Simulation summary

r²SCAN predicts that CsAu3 (I41/amd) (element: Au) has a mean screening shift of Au 4f7/2 of 0.30 eV.
r²SCAN predicts that BaAu4 (I4/mmm) (element: Au) has a mean screening shift of Au 4f7/2 of 0.21 eV.
r²SCAN predicts that ScAu4 (I4/m) (element: Au) has a mean screening shift of Au 4f7/2 of 0.03 eV.